{"formula": "AgSnSb", "sg": "P3m1", "case": "+1% biaxial strain in the (0001) plane", "xc": "HSE12s", "DOS within ~0.2 eV of E_F [states/eV per atom]": 0.371, "average Fermi velocity [10⁵ m/s]": 8.841}
{"formula": "AgAl₂S₄", "sg": "P-42m", "xc": "N12", "DOS within ~0.2 eV of E_F [states/eV per atom]": 0.621}